Simulation summary

r2SCAN+rVV10 gives the reaction O-H* + RuCp2 → O-Ru(C5H5)* + CpH (RuCp2 = bis(cyclopentadienyl)ruthenium) at a full inhibitor layer of butylphosphonic acid (bound by BuPO3H2 + OH* → PC4H10O3* + H2O; 3.4 per nm²), less one molecule per cell, on amorphous SiO₂ with 4.1 OH/nm² (1.45 nm² of surface per supercell) (remark: not checked against measurements; an unconfirmed saddle; one patch of a glass that a learned potential made; the slab has a lower form) a transition-state energy referenced to the reactants at infinite separation of 1.41 eV, an ETS − EIS, with the adsorbed state as initial state (IS) of 2.31 eV and a transition-state energy difference between the inhibited and uninhibited surfaces (inhibited − uninhibited, each at its best site) of 0.83 eV.